compound  system  functional  remark  energy barrier ΔE for ferroelectric switching [meV per 4-atom cell]
SnS-type PbSnSSe monolayer with an upper Sn–S sublayer and a lower Pb–Se sublayer  coherent polarization reversal at fixed lattice  r2SCAN+rVV10  not checked against measurements  63.67
single layer SnSiSe$_2$ of SnS type (upper: Si and Se, lower: Sn and Se)  coherent polarization reversal at fixed lattice  PBEsol  not checked against measurements; the gap closes away from the polar form, so it's sensitive to the k-mesh  104.17
single layer SnSiTe$_2$ of SnS type (upper: Si and Te, lower: Sn and Te)  coherent polarization reversal at fixed lattice  PBEsol  not checked against measurements  40.44
single layer SiGeTe$_2$ of SnS type (upper: Si and Te, lower: Ge and Te)  coherent polarization reversal at fixed lattice  PBEsol  not checked against measurements  13.92